Simulation summary

SrIrAl (#129), iridium-193 Mössbauer spectra
functional: r²SCAN
ΔE_Q(Ir): -0.37 mm/s
EFG V_zz (Ir): -2.42 ×10²¹ V/m²
asymmetry parameter of the electric field gradient at Ir: 0.00

Ag2AuGa2 (#15), gold-197 Mössbauer spectra
functional: r²SCAN
ΔE_Q(Au): 1.49 mm/s
EFG V_zz (Au): 13.4 ×10²¹ V/m²
asymmetry parameter of the electric field gradient at Au: 0.52

MgTaRhIr (#119), iridium-193 Mössbauer spectra
functional: r²SCAN
ΔE_Q(Ir): 0.72 mm/s
EFG V_zz (Ir): 4.64 ×10²¹ V/m²
asymmetry parameter of the electric field gradient at Ir: 0.00

Hf2RhAu (#12), gold-197 Mössbauer spectra
functional: r²SCAN
ΔE_Q(Au): 3.49 mm/s
EFG V_zz (Au): 32.1 ×10²¹ V/m²
asymmetry parameter of the electric field gradient at Au: 0.38

Ir2PtZn4 (#65), iridium-193 Mössbauer spectra
functional: r²SCAN
ΔE_Q(Ir): -1.57 mm/s
EFG V_zz (Ir): -9.37 ×10²¹ V/m²
asymmetry parameter of the electric field gradient at Ir: 0.75

AuSb2S2 (#11), gold-197 Mössbauer spectra
functional: r2SCAN+rVV10
ΔE_Q(Au): 3.15 mm/s
EFG V_zz (Au): 29.6 ×10²¹ V/m²
asymmetry parameter of the electric field gradient at Au: 0.10

Y2IrAuIn4 (Amm2), 197Au Mössbauer spectrum
functional: r²SCAN
ΔE_Q(Au): 1.52 mm/s
EFG V_zz (Au): 13.7 ×10²¹ V/m²
asymmetry parameter of the electric field gradient at Au: 0.54

AuSn2Sb (#160), gold-197 Mössbauer spectra
functional: r2SCAN+rVV10
ΔE_Q(Au): 0.31 mm/s
EFG V_zz (Au): 2.90 ×10²¹ V/m²
asymmetry parameter of the electric field gradient at Au: 0.00